We ran r2SCAN ΔSCF on the (Ba_Hf + Zr_Hf) complex in baddeleyite-type hafnium oxide (charge -2, atom: Zr with 7 O at 1.93 to 2.28 Å, part of the defect) (remark: such values missed their lab check, which had only other elements) and found that its core-level Zr 3d binding-energy shift (relative to Zr on Hf's site at charge 0) is -0.64 eV, its initial-state part of the Zr 3d shift (relative to Zr on Hf's site at charge 0) is -0.63 eV and its final-state (screening) part of the Zr 3d shift (relative to Zr on Hf's site at charge 0) is -0.01 eV.
When a Ga atom (bonded to 4 O at 1.83 to 1.95 Å) (the 3rd highest in coupling of 3 such) in amorphous multicomponent oxide with In, Ga and Zn cations in a mole ratio of 1:4:1 (defect-free, quenched sample 7) is calculated with LAK on r2SCAN geometries (remark: such values missed their lab check; a learned potential made the glass; the sign means little, as η is near 1), the quadrupole coupling C_Q of ⁷¹Ga is 16.3 MHz.
We ran DD-r2SCAN on a Ge_Mg center in magnesium oxide (MgO) (net spin 0 μB at charge +2 and 1 μB at charge +1) (remark: one charge is never the lowest (negative U)) and found that its mass-weighted displacement ΔQ between the charge states (+2/+1) is 2.23 amu^½ Å and its largest displacement of an atom between the charge states (+2/+1) is 0.25 Å.
We ran optB88-vdW//rev-vdW-DF2 on TiCpCl3 adsorbed on Si-terminated C54-TiSi2(111) precovered with 17.6 Ti per nm² (1.36 nm² cell) (remark: the same calculation in rev-vdW-DF2 missed its lab check on clean surfaces; the program warned about an electronic state; an adsorbed state may be short-lived; it may split as it lands) and found that its adsorption energy (negative if bound) is -4.62 eV.